Ti13Bi3 (Amm2) | r2SCAN meta-GGA | formation enthalpy -0.09 eV/atom
Fe2Cu2Al3 (Cmmm) | r2SCAN meta-GGA | formation enthalpy -0.20 eV/atom
NaNpWO4(SO4) (C2) | r2SCAN+U | formation enthalpy -2.40 eV/atom
HfVSi2O7 (C2) | r2SCAN+U | formation enthalpy -3.14 eV/atom
Cs2SrZn2Se4 (C2/m) | r2SCAN+rVV10 | formation enthalpy -1.42 eV/atom
Nb6FeAl (Pm-3) | r2SCAN meta-GGA | formation enthalpy -0.11 eV/atom
C24H24CoN6O4 (P-1) | r2SCAN+rVV10 | formation enthalpy -0.17 eV/atom
C11H12Br2N2Pd (P-1) | r2SCAN+rVV10 | formation enthalpy -0.03 eV/atom
YAgHgCd (F-43m) | r2SCAN meta-GGA | formation enthalpy -0.39 eV/atom
LaIrGa (P-62m) | r2SCAN meta-GGA | formation enthalpy -0.82 eV/atom
Ti3AsN (Cmcm) | r2SCAN meta-GGA | formation enthalpy -1.40 eV/atom
KLi4Ag3Cl12 (Im-3) | r2SCAN meta-GGA | formation enthalpy -1.29 eV/atom
RuRhAl2 (P4/mmm) | r2SCAN meta-GGA | formation enthalpy -0.98 eV/atom
Ba2MgGa4Ge3 (P-4m2) | r2SCAN meta-GGA | formation enthalpy -0.39 eV/atom
ScZrCu (I4mm) | r2SCAN meta-GGA | formation enthalpy -0.10 eV/atom
YIrSbO (P4/nmm) | r2SCAN meta-GGA | formation enthalpy -1.83 eV/atom